Simulation summary

DFT-LDA gives LiC (Immm, orthorhombic) (-2.25% biaxial strain in the (100) plane, other dimensions held) (remark: doubtful) a hole effective mass mh* harmonically averaged over directions of 1.718 mₑ. RPBE gives ordered Mg0.5Cd0.25Hg0.25Te (Cm, monoclinic) (+0.75% biaxial strain in the (001) plane) a hole effective mass mh* harmonically averaged over directions of 0.255 mₑ, a total energy per atom referenced to zero strain of 0.537 meV/atom and an average of the two in-plane principal stresses (tension taken as positive) of 0.300 GPa. PBE+D3(BJ) gives ordered In0.5Ga0.5Se0.5S0.5 (P3m1, trigonal) (at 3 GPa) a hole effective mass mh* harmonically averaged over directions of 0.221 mₑ. SCAN gives SnPbSTe (Pmn21, orthorhombic) a hole effective mass mh* harmonically averaged over directions of 0.107 mₑ.